{"formula": "interstitial hydrogen near the interface between GeO2 and Ge(001)", "case": "d = 7.7 Å into Ge from interface 2, 2-fold Ge coordination for q = +1, 1-fold for q = -1", "xc": "HISS", "remark": "one site in one model; a metastable level in HSE06; the same calculation in HSE06 missed its lab check", "thermodynamic transition level ε(+1/0) relative to the Ge valence band maximum [eV]": 0.66}
{"formula": "single Cu adatom on Al(111) with Mg in a quarter of its top layer", "xc": "DFT (PBEsol)", "remark": "not checked against measurements; the added element's arrangement is assumed", "lowest hopping diffusion barrier [eV]": 0.634, "adatom–substrate atom exchange barrier [eV]": 0.328}
{"formula": "diamond-cubic Ge", "sg": "Fd-3m", "case": "Al on Ge's site next to N on Ge's site, at the measured lattice, charge 0, C3v symmetry", "xc": "DFT (PBEsol)", "d(N–Al) at the defect (64-atom host supercell, 1 k-point) [Å]": 2.004}
{"formula": "amorphous Ga-Zn mixed oxide with a molar Ga-to-Zn ratio of 5:1", "case": "Ga atom (bonded to 4 O; 3.88 Å from the defect) at an O vacancy (charge +2; the missing O was bonded to 2 Ga and 1 Zn; nearest metals Ga at 2.0 Å, Ga at 2.1 Å, Zn at 2.5 Å, Ga at 3.6 Å and Zn at 3.7 Å)", "xc": "DFT (r2SCAN)", "remark": "not checked against measurements; a learned potential made the glass; without the cell's charged background, about 0.2 eV higher per unit of positive charge; with the core hole its sign may differ", "initial-state Ga 1s core-level shift (CLS) from the mean Ga binding energy in the defect-free film [eV]": 0.27, "defect-induced initial-state shift in the Ga 1s binding energy of the same atom [eV]": 0.29}
{"formula": "HfZrO4", "sg": "Pc", "case": "N on O's site next to Y on Zr's site, polar orthorhombic phase, Hf and Zr in alternate (001) planes, charge +3, spin 1/2, on the O site with 1 Hf and 2 Zr at a mean 2.11 Å, about C1 symmetry, nucleus: N with 2 O at 1.33 to 1.35 Å, 2 Hf at 2.25 to 2.72 Å and 1 Y at 2.35 Å, part of the defect and with the most spin", "xc": "PBEsol on HSE06 geometries", "isotropic ¹⁴N hfcc [MHz]": 16.5, "axial part b of the ¹⁴N hyperfine interaction (A∥ = a_iso + 2b) [MHz]": 29.2, "¹⁴N NQCC [MHz]": 4.79, "integrated spin magnetization in the atom's Voronoi volume [electrons]": 0.478}
{"formula": "amorphous In-Ga-Zn oxide (In:Ga:Zn = 5:1:3)", "case": "O atom (bonded to 3 In; 2.44 Å from the defect) at an O vacancy holding one H (charge -1; as H on metal; the missing O was bonded to 4 In; nearest metals In at 1.8 Å, In at 1.9 Å, In at 2.1 Å, In at 2.8 Å and Ga at 3.7 Å)", "xc": "DFT (r2SCAN)", "remark": "such values missed their lab check; a learned potential made the glass; it may ionize in a larger cell; metals trap two of the electrons, and in HSE06 such forms are almost never as stable as charge +1", "oxygen-17 quadrupolar coupling C_Q [MHz]": 5.10, "quadrupolar asymmetry": 0.10}
{"formula": "interstitial F in non-crystalline In-Zn oxide of metal ratio In:Zn = 1:2", "case": "mean value over the sites", "xc": "hybrid DFT (HSE06)", "remark": "a learned potential made the glass; not checked against measurements; a lower hop is often missed; one hop doesn't show how mobile it is", "lowest F hopping barrier, q = -1 [eV]": 0.98}
{"formula": "amorphous Ga-Zn mixed oxide with a molar Ga-to-Zn ratio of 1:2", "case": "O atom (bonded to 2 Ga and 1 Zn at 1.80 to 2.01 Å), undefected host, quenched structure no. 4", "xc": "LAK on r²SCAN geometries", "remark": "such values missed their lab check; a learned potential made the glass; the sign means little, as η is near 1", "oxygen-17 quadrupolar coupling C_Q [MHz]": -4.44}
{"formula": "a shorted capacitor of polar (Pca21) Hf0.5Zr0.5O2 (001) between Ir(111) electrodes", "case": "8 cation planes thick, ordered alloy, fcc Ir strained to fit the film, abrupt single-domain model, polarization counted from cubic fluorite", "xc": "HSE06 band edges on the r²SCAN+rVV10 line-up", "remark": "this method missed its lab check; the electrode is strained by up to 6.7%", "p-type Schottky barrier with polarisation pointing towards the interface [eV]": 2.17}
{"formula": "zinc-blende AlAs", "sg": "F-43m", "case": "Si on Al's site next to Si on Al's site, charge 0, Cs symmetry, local vibrational mode: the 2nd highest of 6 found about its light atoms, in a phonon gap", "xc": "RPBE at r²SCAN's lattice", "remark": "its lab check passed, but had no case like this; the defect has a further local mode, which wasn't calculated", "ω_harm (64-site cell, 1 k-point) [1/cm]": 320}
{"formula": "Ni", "sg": "Fm-3m, #225", "case": "(111) surface, assuming the surface does not reconstruct", "measured": "work function 5.2 eV ((111) face)", "xc": "r²SCAN+rVV10 on rescaled PBEsol geometries", "remark": "not checked against measurements", "E_vac − EF [eV]": 4.97}
{"formula": "reaction Ni(acac)2* → Ni(CH3C(O)CHC(CH2)O)(acac)* + H* on Al-terminated NiAl(100)", "case": "acac: acetylacetonate", "xc": "harmonic transition-state theory on optB88-vdW//rev-vdW-DF2", "remark": "the same calculation in rev-vdW-DF2 missed its lab check on barriers", "log10 of the forward rate constant in s⁻¹ at 200 °C": 5.7, "log10 of the forward rate constant in s⁻¹ at 300 °C": 6.9, "log10 of the forward rate constant in s⁻¹ at 400 °C": 7.7, "log10(k_rev/s⁻¹) at 300 °C, per site at unit coverages": 0.8, "common logarithm of the reaction probability per molecule striking the surface from the gas at 300 °C": 0.0}